First-principles data

When Ca₂MgBiAs in Cmc2₁ is calculated with GLLB-SC, the computed energy gap is 1.55 eV.
We ran DFT-r2SCAN on Hf₄BN₃ in Pm3̄m and found that its E_f is -1.75 eV/atom.